Q: What does SevenNet-l3i5 (machine-learned potential) give for SrMnIrAs2 (F222) (+1.6% uniaxial strain along [001])?
A: The strain energy per atom is 1.088 meV/atom and the uniaxial normal stress (compression negative) is 1.099 GPa.

Task: estimate the PBEsol+DMFT result for PbRuLaSi (P2_1/m).
Answer: largest lasting magnetic moment of any d shell in the paramagnetic regime 0.083 μB, instantaneous d-shell moment (maximum over sites) 1.452 μB and QP mass enhancement 1.057

Task: estimate the r²SCAN result for ordered Si0.5Ge0.5 (P-6m2) ((10-10) in-plane biaxial strain of +0.75%).
Answer: electron effective mass m* 0.33 mₑ

Q: What does HSEsol give for AlAg4Sc5 (P4/mmm)?
A: The V/N is 19.4 Å^3/atom.

Task: estimate the r²SCAN result for ScRbTe2 (R-3m).
Answer: calculated direct band gap 1.669 eV

Q: What does r²SCAN give for Cr10W (C2/m) (biaxially strained by +1% in the (010) plane, cell otherwise fixed)?
A: The mean distance to the closest neighbouring atom is 2.469 Å, the smallest first-neighbour distance of tungsten is 2.543 Å and the maximum distance from W to its first-shell neighbors is 2.944 Å.

Task: estimate the LDA result for MoAl4 (I4/m).
Answer: calculated energy gap 0.00 eV

Task: estimate the HSE06 result for Ba2FeTaO6 (P4/mmm) (P4/mmm order with 67% unlike pairs) (remark: not the ground state).
Answer: magnetic moment 0.50 μ_B/atom

Q: What does PET-OMat-S (machine-learned potential) give for ordered TiSi0.5Ge0.5 (Pmc2_1)?
A: The V/N is 15.6 Å^3/atom.

Task: estimate the PET-OMat-S (machine-learned potential) result for Sn4Cu2VZr (P4mm).
Answer: C44 26.39 GPa, isotropic Poisson ratio (VRH) 0.329, longitudinal acoustic velocity (polycrystalline average) 4.044 km/s, transverse sound velocity v_t of the polycrystalline aggregate 2.043 km/s and θ_D^el 254.2 K

Task: estimate the DD-RSH-CAM result for TiHf2SiO8 (P2/m).
Answer: calculated energy gap 4.96 eV

Task: estimate the mBEEF result for ZrCuP2 (P4/nmm) (under 1.5 GPa pressure).
Answer: V/N 14.7 Å^3/atom

Task: estimate the r2SCAN-L result for Au5Mn (Pmmn) (in the ferromagnetic phase).
Answer: electronic DOS in a window of about ±0.4 eV centered on the Fermi energy 0.353 states/eV per atom, spin polarization P close to the Fermi level -27.14 % and maximum spin magnetic moment on a single atom 4.168 μB

Task: estimate the LDA result for UNiGa (P-62m) (remark: doubtful: it includes the strain energy of another functional's geometry).
Answer: heat of formation -0.21 eV/atom

Q: What does SevenNet-l3i5 (machine-learned potential) give for TiBaTe3 (P3m1)?
A: The V/N is 33.4 Å^3/atom.

Q: What does HSE06 give for IrMg2Ca (Cmcm)?
A: The electronic DOS in a window of about ±0.2 eV centered on the Fermi energy is 0.339 states/eV per atom.